## adsorbate-free W(110), surface W atom (bonded to 10 W, and to S of the adsorbate; 0.1 Å above the adsorbate-free surface's top heavy atom; one of 2 alike) beside intact adsorbed MeSH, at a coverage of 0.88/nm²
PBEsol ΔSCF on r2SCAN+rVV10 geometries results
remark: its lab check passed, but had no case like this; at best metastable, as a reacted form is lower
W 4f7/2 BE (vs. E_F, one-point calibration to experiment): 31.21 eV
ΔBE(W 4f7/2) vs. the substrate peak: -0.18 eV

## HfO2 (amorphous) between the (110) faces of two tungsten electrodes, W atom (bonded to 1 O at 2.18 Å and 8 W at 2.66 to 3.21 Å; in the electrode's outer plane) in a stack
LAK ΔSCF on r2SCAN geometries results
remark: atoms' shifts narrowly missed their lab check; one small model of the interface; the stack has a lower, rebuilt form
W 4f7/2 BE (vs. E_F, calibrated to one measured line): 31.37 eV
E_B(W 4f) − mean E_B(W 4f, electrode interior): 0.21 eV

## amorphous SiO2 between W(110) electrodes with 1.8 more O per nm², W atom (bonded to 1 Si at 2.36 Å and 10 W at 2.66 to 3.26 Å; in the electrode's outer plane) in a stack
PBEsol ΔSCF on r2SCAN geometries results
remark: atoms' shifts narrowly missed their lab check; one small model of the interface; the stack has a lower, rebuilt form
W 4f7/2 BE (vs. E_F, calibrated to one measured line): 30.69 eV
E_B(W 4f) − mean E_B(W 4f, electrode interior): -0.46 eV
initial-state contribution to the W 4f core-level shift relative to the mean line inside the electrode: -0.44 eV
final-state effect on the tungsten 4f binding energy relative to the average inside the electrode: -0.02 eV

## W(110)/a-Al2O3/W(110) (+6.2 O/nm²), mean line of the regular W atoms inside the electrode in a stack
LAK ΔSCF on r2SCAN geometries results
remark: one small model of the interface; the stack has a lower, rebuilt form
W 4f7/2 BE (vs. E_F, calibrated to one measured line): 31.19 eV

## gaseous dichlorodioxotungsten (WO2Cl2), W atom (bonded to 2 O and 2 Cl), isolated gas-phase molecule
PBEsol ΔSCF on r2SCAN+rVV10 geometries results
remark: its lab check passed, but lacked some of these elements; its calibration, in a metal, may not carry over; less sure for a transition metal in a compound
W 4f7/2 core ionization energy (vacuum-level reference, calibrated using one measured peak): 41.93 eV